r²SCAN+D4 run on L-SbOF finished: mass per unit volume = 5.30 g/cm³, decomposition energy (negative if stable) = -9 meV/atom
a calculation of effective masses (r²SCAN on HSE06's structure, without spin-orbit coupling) run on Ga3O3(AsO4) in R3m, no. 160 finished: average effective mass of holes = 5.65 m0, electron density-of-states effective mass = 0.30 m0, electron effective mass in the lightest direction = 0.30 m0, electron effective mass in the heaviest direction = 0.31 m0, vertical energy gap from the conduction band edge to the next band up = 3.81 eV, hole DOS mass = 11.62 m0